DFT results

[r2SCAN] Li2EuMg2Ge2 (R-3m): magnetic moment per atom = 1.0 μB per atom
[r2SCAN] MgV4Ir5 (P4/mmm, no. 123): magnetic moment per atom = 0.2 μB per atom